We ran hybrid DFT (HSE06) on a substitutional Ta atom (Ta_Si) in Si (charge 0, spin 1/2, about D2d symmetry, nucleus: Si with 4 Si at 2.36 Å, 6.66 Å from the atom with the most spin, mean of 8 alike) (remark: the isotropic part lacks core polarization) and found that its principal ²⁹Si hyperfine value (smallest in size) is -1.16 MHz, its principal ²⁹Si hyperfine value (middle in size) is -1.22 MHz and its principal ²⁹Si hyperfine value (largest in size) is -1.35 MHz.